First-principles data

We ran DFT-PBEsol on P42/nmc-phase HfO2 with 6.25% Sc cation substitution, charge-compensated by vacancies on 1.56% of O sites, plus uncompensated vacancies on another 1.56% of O sites (relaxed lattice parameters and positions (zero stress), one Hf30Sc2O62 SQS, no configurational averaging) (remark: not checked against measurements; the tetragonal cell is distorted, and is tetragonal only on average) and found that its mean optical permittivity is 5.31.

When parallel-stacked bilayer WSe2 at the midpoint of the sliding path from AbA BcB to AbA CaC (P = 1 GPa along the layer normal, ABC notation starting at the bottom, uppercase for anion sites) is calculated with HSE06-D3(BJ) on r2SCAN+rVV10 geometries (remark: not checked against measurements; sensitive to the layer spacing, which this method didn't relax), the energy (enthalpy) relative to AbA BcB stacking is 36.41 meV per unit cell.

We ran scalar-relativistic r2SCAN on the isolated neutral Si–Si diatomic system (lowest-energy electronic state found) and found that its highest occupied orbital energy (1.5 Å apart) is -6.40 eV, its highest occupied orbital energy (1.6 Å apart) is -6.15 eV, its highest occupied orbital energy (1.8 Å apart) is -5.78 eV and its highest occupied orbital energy (2 Å apart) is -5.39 eV.

When an N DB with three Ga back bonds near the Al2O3/(0001) GaN interface (1.1 Å into the GaN from interface 2, the N face, (000-1), of GaN against Al2O3, total charge 0, reaction: N• + H2 → N-H + H) is calculated with LC-ωPBE (remark: one path at one site in one model; the released atom ends up bonded, not free; not checked against measurements), the energy of the final state relative to the neutral dangling bond alone and H2 in the gas is -0.17 eV and the reaction energy from separated reactants to separated products is -0.40 eV.

We ran r2SCAN + SOC on NbIr (Pmma) (r2SCAN-relaxed structure, b < c < a) and found that its product ρλ of resistivity and mean free path (constant mean free path, along a) is 12.3 ×10⁻¹⁶ Ω m², its product ρλ of resistivity and mean free path (constant mean free path, along b) is 6.66 ×10⁻¹⁶ Ω m², its product ρλ of resistivity and mean free path (constant mean free path, along c) is 8.83 ×10⁻¹⁶ Ω m² and its product ρλ of resistivity and mean free path (constant mean free path, from the conductivity's mean over directions) is 8.70 ×10⁻¹⁶ Ω m².

We ran HSE06 ΔSCF on r2SCAN+rVV10 geometries on a surface O atom (bonded to 2 Si, and to Al of the adsorbate; 0.9 Å below the adsorbate-free surface's top heavy atom) beside reacted AlMe2Cl (split into CH3AlCl (on O) and CH3 (on Si)) on F-terminated amorphous SiO2 (4.1 F nm⁻²) (at a coverage of 0.69/nm²) (remark: its lab check passed, but had no case like this; one small patch, and a learned potential made the glass; the surface is metastable, as it has a lower form; other products may be lower) and found that its core-level O 1s binding energy (from the vacuum level of the adsorbate-free surface, calibrated to one measured line) is 540.00 eV and its core-level O 1s binding-energy shift (relative to the substrate's own line) is 1.19 eV.

We ran B2GP-PLYP-D3(BJ)//ωB97X-D3(BJ) on the gas-phase dissociative ionization e⁻ + Al(nPr)Cl2 → Al(nPr)Cl + Cl⁺ + 2 e⁻ (remark: not checked against measurements) and found that its thermochemical threshold energy at 0 K is 17.91 eV.

When Co(cyclo[CCHCHCHCH])(CO)2 adsorbed on Co/Si-terminated CoSi2(110) is calculated with rev-vdW-DF2, the net Bader charge on the adsorbate is -1.09 e, the work function change on adsorption (one adsorbate per 1.62 nm²) is -0.24 eV and the highest harmonic wavenumber of the adsorbate is 3152 cm-1.